DFT results

[LDA] Ga4InAs5 (space group Imm2): shear modulus (VRH average) = 41.23 GPa, Hill-averaged Young's modulus = 103.3 GPa, ν_VRH = 0.253, calculated Vickers hardness (empirical relation) = 6.226 GPa, longitudinal acoustic velocity (polycrystalline average) = 4.765 km/s, vt (polycrystal) = 2.739 km/s
[PBE] Pb4TeS3 (space group Pm-3m): ρ = 7.408 g/cm3, average distance from each atom to its closest neighbor = 3.090 Å, cell parameter a = 6.179 Å, average distance between S and its 6 nearest neighbours = 3.090 Å, average distance between Te and its 6 nearest neighbours = 3.090 Å